[r2SCAN+D3(BJ)] Na2CsNbO4 (space group I-42m, No. 121), -2% biaxial strain in the (001) plane (remark: without LO-TO splitting): highest Γ-point phonon frequency = 821 cm-1
[PET-OMat-S (machine-learned potential)] Al2AsBi (space group C222) (remark: without LO-TO splitting): highest Γ-point phonon frequency = 340 cm-1